Within DFT (PBEsol), the RbNaSe(100) surface in P4/nmm (d_slab = 9.6 Å) is found to have an ionization energy of 3.6 eV.
An Y_Hf center in tetragonal strontium hafnium oxide in I4/mcm (substitution level 1/6) was studied in DFT (PBEsol) (remark: doubtful: the cell's symmetry or starting geometry may have kept it from a lower structure), where its substitution energy equals 3.3 eV.
Within hybrid DFT (HSE06), a Ni_Pt center in a sheet of PtPdTe3S (substitution level 1/4) is found to have a density of states within about 0.4 eV of the Fermi level of 0.321 states/eV per atom.
Pt5PdCo2Ni4 in Imm2 was studied in DFT (PBEsol), where its net moment equals 0.7 μB/atom.
TaPd in P4/nmm was studied in r²SCAN+SOC, where its density of states within about 0.4 eV of the Fermi level equals 0.560 states/eV per atom.
Within hybrid DFT (HSE06), the Rb2CuVS4(010) surface in Fddd (d_slab = 13.2 Å) is found to have an ionization energy of 4.9 eV.
Within DFT (r2SCAN), Pt4Sn in C2/c is found to have a density of states within about 0.4 eV of the Fermi level of 0.550 states/eV per atom.
Within PET-MAD-S 1.6 (machine-learned potential), NaLiCuAs in Ama2 is found to have a volume of 18 Å³/atom.